First-principles data

α-alumina, N–Zn defect pair (NO–ZnAl), ground-state configuration in each charge state; HSE06 hybrid DFT (remark: the pair may not be bound; the supercell may bias an open shell's anisotropy; its two charges lie on unlike sites or axes; not checked against measurements); (-1/-2) charge transition level above the VBM at -1.5% hydrostatic volume change 3.829 eV; (-1/-2) charge transition level above the VBM at +1.5% hydrostatic volume change 3.714 eV; thermodynamic transition level ε(-1/-2) relative to the valence band maximum under -2% biaxial strain in the (001) plane 3.841 eV; thermodynamic transition level ε(-1/-2) relative to the valence band maximum under +2% biaxial strain in the (001) plane 3.501 eV; (-1/-2) charge transition level above the VBM at -1% strain under uniaxial stress along [100], most favorable defect orientation 3.775 eV; (-1/-2) charge transition level above the VBM at +1% strain under uniaxial stress along [100], most favorable defect orientation 3.715 eV
ordered Hf$_{0.5}$Zr$_{0.5}$O$_2$ in Pc, monoclinic, N–N defect pair (NO–NO), chemically ordered alloy, most stable configuration at every charge state; HSE06 hybrid DFT (remark: the spin is unsure; the supercell may bias an open shell's anisotropy; its two charges lie on unlike sites or axes; not checked against measurements); (+3/+2) charge transition level above the VBM at -1.5% hydrostatic volume change 1.895 eV; (+3/+2) charge transition level above the VBM at +1.5% hydrostatic volume change 2.077 eV; thermodynamic transition level ε(+3/+2) relative to the valence band maximum under -2% biaxial strain in the (001) plane 1.737 eV; thermodynamic transition level ε(+3/+2) relative to the valence band maximum under +2% biaxial strain in the (001) plane 2.356 eV; Fermi level above E$_V$ at which the stable charge state changes between +3 and +2, at -1% strain under uniaxial stress along [100] 1.872 eV; Fermi level above E$_V$ at which the stable charge state changes between +3 and +2, at +1% strain under uniaxial stress along [100] 2.091 eV
aluminum nitride, Be–Li defect pair (BeAl–LiAl), ground-state configuration in each charge state; HSE06 hybrid DFT (remark: the pair may not be bound; not checked against measurements); (-1/-2) charge transition level above the VBM at -1.5% hydrostatic volume change 1.593 eV; (-1/-2) charge transition level above the VBM at +1.5% hydrostatic volume change 1.580 eV; thermodynamic transition level ε(-1/-2) relative to the valence band maximum under -2% biaxial strain in the (001) plane 1.722 eV; thermodynamic transition level ε(-1/-2) relative to the valence band maximum under +2% biaxial strain in the (001) plane 1.420 eV; (-1/-2) charge transition level above the VBM at -1% strain under uniaxial stress along [100], most favorable defect orientation 1.619 eV; (-1/-2) charge transition level above the VBM at +1% strain under uniaxial stress along [100], most favorable defect orientation 1.564 eV